DFT results

hexagonal La2O3 (P-3m1), interstitial oxygen complexed with lanthanum-site silicon, charge +2, spin 1/2, about Cs symmetry, nucleus: La with 7 O at 2.33 to 2.69 Å, 3.55 Å from the atom with the most spin / DD-PBE0 on HSE06 geometries (remark: the isotropic part lacks core polarization) / isotropic ¹³⁹La hyperfine coupling a: 23.5 MHz / axial ¹³⁹La hyperfine coupling b (A∥ = a + 2b): 11.1 MHz